Formula, Space group, Method, Compression modulus [GPa]
Mg5S4Te, I-4m2, DFT (LDA), 56
Ag2B, P-3m1, DFT-HSE06, 107
MgBiO3, R-3, MACE-MPA-0 (machine-learned potential), 126
Pd2PtIn3, P-3m1, DFT-PBEsol, 141
BaSrMgP2, Cm, DFT-PBEsol, 44
Zn2AlGa3O8, R-3m, DFT-PBEsol, 190
Pt2GeSi, Pmn2_1, DFT-PBEsol, 181
CaSnSe2, R-3m, DFT-PBEsol, 53
BeZnS2, Cm, PET-MAD-S 1.6+D3(BJ) (machine-learned potential), 86
Pt2AgZn, Pmmm, PET-OMAD-S (machine-learned potential), 180
TiTaWAl, Pmmm, PET-MAD-S 1.6 (machine-learned potential), 173
Zr2TiSnS6Se2, Cm, rVV10, 36
In4SbAs3, Pm-3m, DFT-HSE06, 66
ScHfRuCu, F-43m, DFT-PBEsol, 152
MgHg3RhNi, C2/m, PET-OMat-S (machine-learned potential), 80
Hf2ZrS3Se3, P3m1, rVV10, 38
KLiTa2O6, Fm-3m, BLYP, 182
As2SSe2, R-3m, rVV10, 43
Co10TiAl, Imm2, DFT-PBEsol, 219
Ca2AuP, Fm-3m, DFT-r2SCAN, 59
SbTe2Se3, Pm, PET-OMAD-S (machine-learned potential), 45
ZrPtS2Se2, P-3m1, HSE06+D3(BJ), 52
Al2SSe2, Imm2, DFT-PBEsol, 31
Pb3InO, Pm-3m, DFT-r2SCAN, 57